First-principles data

| Crystal | Case | Functional | Remark | log10 of the ratio of the uptake rate on Mo(110) to that on Si₃N₄ at 250 °C |
|---|---|---|---|---|
| clean Mo(110) vs. a-Si₃N₄ bearing 4.3 NH₂/nm² and 4.3 NH/nm² | initial uptake of MoCl5 after the inhibitor butanoic acid (100 Pa; a layer with a one-molecule gap in each cell wherever it stays), precursor at 10 Pa | transition-state theory on rev-vdW-DF2//r²SCAN+rVV10 (no better than guessing on published processes) | this method missed its lab check on sticking probabilities; first steps on ideal surfaces, not a film's selectivity; one patch of a glass that a learned potential made; the slab has a lower form; this approach missed its lab check on selectivity; uptake on Si3N4 is rough | 11.2 |